Simulation summary

Q: What does LDA+U give for SnHfO₄ [R-3m, no. 166]?
A: The hole effective mass (harmonic mean over directions) is 1.103 mₑ.

Task: estimate the PET-OMAD-S (machine-learned potential) result for Co₄GeSi₃ [R3, no. 146] (+3% biaxial strain parallel to (0001)).
Answer: strain energy 21.94 meV/atom and mean in-plane stress (negative in compression) 10.31 GPa

Task: estimate the GGA-PBEsol result for Ni₃PdGe₂Si₂ [Pm, no. 6] (uniaxial strain ε = +1% along [001]).
Answer: volume 13.2 A^3/atom

Task: estimate the r²SCAN+rVV10 result for SnCuCsN₂ [P-4m2, no. 115] (remark: doubtful).
Answer: electronic DOS in a window of about ±0.2 eV centered on the Fermi energy 0.188 states/eV per atom

Q: What does GGA-PBEsol give for an atomically thin sheet of GeSb₂Te₄ (biaxially strained in plane by -1%)?
A: The calculated smallest valence-to-conduction band gap at the same k-point is 0.635 eV.

Q: What does GGA-PBEsol give for Al3NPSb [Cm] (+1.5% uniaxial strain along [100], other dimensions held)?
A: The electronic DOS in a window of about ±0.2 eV centered on the Fermi energy is 0.182 states/eV per atom, the strain energy is 2.273 meV/atom and the stress along the uniaxial loading direction (positive for tension) is 2.664 GPa.

Q: What does HSE06@PBE give for BiTe₂ [C2/m, no. 12]?
A: The calculated Eg is 0.71 eV.

Task: estimate the BLYP result for Co₂OS [P-6m2, no. 187] (P = 5 GPa) (remark: doubtful).
Answer: electronic DOS in a window of about ±0.2 eV centered on the Fermi energy 0.753 states/eV per atom